Computed values

crystal, system, theory, remark, threshold recoil energy [eV], threshold recoil energy / frozen-atom removal energy
"initially bare β-Si3N4(10-10), then modified (2 N replaced by 3 O: 0.8 per nm²)", "recoil ejection of O from the surface, kick along the outward normal to the O atom, which has 2 O-Si bonds to the surface and is outermost, 1.32 nm² cell at 0 K", r2SCAN molecular dynamics, not checked against measurements, 9.20, 1.10